Simulation summary

formula  system  method  remark  harmonic wavenumber [cm-1]  harmonic wavenumber (D in place of the defect's H) [cm-1]  harmonic wavenumber (¹³C in place of ¹²C at a C 1.10 Å from the defect's H) [cm-1]
3C-SiC  H interstitial neighboring Si-site Al, 3C polytype, charge 0, Cs symmetry, local vibrational mode: the highest of 3, mainly a stretch of C-H  r²SCAN  rough, as the stretch pulls hard on its neighbours  2840  2085  2832